With PBEsol, we obtain for Nb3AsP2 (space group C2) (+2.4% biaxial strain in the (100) plane, other dimensions held) an energy relative to the unstrained structure of 24.81 meV per atom and a mean in-plane normal stress in the tension-positive convention of 9.708 GPa.
Calculations on CaMg2PBi (space group P3m1) (+3.6% biaxial strain in the (11-20) plane, other dimensions held) with PBE yield an average electron effective mass of 0.10 m0.